First-principles data

actinium nitride (AcN) (space group P6₃mc, No. 186) by r²SCAN => near-Fermi-level density of states (DOS, window half-width ≈ 0.4 eV) 0.047 states/eV per atom